trigonal Rb₃BiSb₂O₆ (P3̄m1) | r2SCAN+SOC | SOC-induced valence-band spin splitting: 0.00 meV | linear spin-splitting coefficient for holes: 0.00 eV Å | CB spin splitting: 0.00 meV | k-linear conduction-band spin-splitting coefficient: 0.00 eV Å
monoclinic RuBrCl₆ (C2/c) | r2SCAN+rVV10 | average volume per atom: 28 Å³/atom
orthorhombic TiCr₂Si₆ (C222) | DFT (r2SCAN) | formation energy: -0.3 eV/atom
orthorhombic Na₂SrVO(PO₄)₂ (Pnma) | hybrid DFT (HSE06) | size of the largest magnetic moment inside any vanadium atomic sphere: 0.73 Bohr magnetons | size of the largest magnetic moment inside any oxygen atomic sphere: 0.11 Bohr magnetons
tetragonal ZrFeSi (P4/nmm) | DFT (r2SCAN) | interband contribution to ε_2 at 3 eV: 12 | interband contribution to ε_2 at 5 eV: 9.1
triclinic V₅Mo₄Cr₂ (P1̄) | DFT (r2SCAN) | bulk resistivity times mean free path along the axis where the product is largest: 15.2 ×10⁻¹⁶ Ω m²
orthorhombic Ba₄OSe₃ (Pmm2) | r2SCAN+rVV10 | pressure derivative of the band gap: -61.1 meV/GPa | theoretical slope of E_g versus the natural logarithm of volume: 2.49 eV | theoretical direct-gap volume deformation potential a_V: 2.49 eV | modulus of hydrostatic compression: 40.7 GPa
HfPd6Ge (Cmmm) | DFT (r2SCAN) | average volume per atom: 15 Å³/atom
orthorhombic ScZr₃Ru₄ (Pmmm) | DFT (r2SCAN) | formation energy: -0.7 eV/atom
rhombohedral LaYSbAs (R3m) | r2SCAN+rVV10 | bulk elastic modulus: 68 GPa
L12 Pt₃Zn (Pm3̄m) | DFT (r2SCAN) | elastic constant C11: 295 GPa | elastic constant C12: 206 GPa | elastic constant C44: 99.7 GPa
trigonal Mg₆IrAg₂ (P3̄m1) | DFT (r2SCAN) | V_zz(Ag): -1.54 ×10²¹ V/m² | EFG asymmetry parameter η at the Ag site: 0.00